When NbSeBr3 (space group P63/m, No. 176) is calculated with r²SCAN+D4, the computed EP at the smallest direct gap is 1.11 eV.
When RbSn3As3 (space group Pnma) is calculated with r²SCAN+rVV10, the computed EP at the smallest direct gap is 0.01 eV.
We ran DFT (r2SCAN) on Ge2As2Te5 (space group P-3m1, No. 164) and found that its computed EP at the smallest direct gap is 6.22 eV and its computed offset of the absorption edge above Eg is 0.19 eV.
We ran r²SCAN+rVV10 on monoclinic Cu2SiS3 (space group Cc, No. 9) and found that its computed EP at the smallest direct gap is 1.22 eV.
When AlReSi (space group P4/nmm, No. 129) (gap: HSE06, wavelength: 589, thickness: 500) is calculated with DFT (r2SCAN), the computed EP at the smallest direct gap is 3.98 eV.
We ran r²SCAN+rVV10 on Rb2MgCdSb2 (space group P-6m2) and found that its computed EP at the smallest direct gap is 10.53 eV.
We ran DFT (r2SCAN) on ordered In0.5Ga0.5Se (space group R3m, No. 160) (gap: HSE06, wavelength: 821, thickness: 500) and found that its computed EP at the smallest direct gap is 2.19 eV.
When ilmenite-type TiSnO3 (space group R-3) is calculated with DFT (r2SCAN), the computed EP at the smallest direct gap is 0.84 eV.
We ran r²SCAN+rVV10 on SnSr3KSb (space group Pmc21, No. 26) (gap: G0W0, wavelength: 1064, thickness: 500) and found that its computed EP at the smallest direct gap is 0.14 eV.
We ran r²SCAN+rVV10 on NbBrCl3 (space group C2/m, No. 12) and found that its computed EP at the smallest direct gap is 0.03 eV.
When SbTeCl (space group P3m1) is calculated with r²SCAN+rVV10, the computed EP at the smallest direct gap is 0.72 eV.
When Cs2P3 (space group Fmmm) is calculated with r²SCAN+rVV10, the computed EP at the smallest direct gap is 0.03 eV.
We ran DFT (r2SCAN) on NbSe2Cl2 (space group C2/m, No. 12) (gap: HSE06, wavelength: 589, thickness: 500) and found that its computed EP at the smallest direct gap is 0.05 eV.
We ran DFT (r2SCAN) on NbK3S4 (space group I-43m, No. 217) and found that its computed EP at the smallest direct gap is 1.37 eV.
When NbNaTe2 (space group P63/mmc, No. 194) is calculated with r²SCAN+rVV10, the computed EP at the smallest direct gap is 1.83 eV.
We ran DFT (r2SCAN) on Cd2O2F2 (space group P21/c, No. 14) and found that its computed EP at the smallest direct gap is 0.00 eV.